First-principles data

We ran DFT-PBEsol on SrCa₂Sb₂ in P3̄m1 and found that its volume is 35.0 Å³ per atom.
When ordered Ge₀.₅Si₀.₅O₂ in Cmmm is calculated with DFT (r2SCAN), the volume is 8.5 Å³ per atom.
We ran SevenNet-l3i5 (machine-learned potential) on VCrO₂ in R3̄m (remark: not the ground state; doubtful: it relaxed to a cell whose proportions differ from the given one's by over 8%) and found that its volume is 11.8 Å³ per atom.
We ran DFT-PBEsol on InGaScAsS3 in Cm and found that its volume is 25.9 Å³ per atom.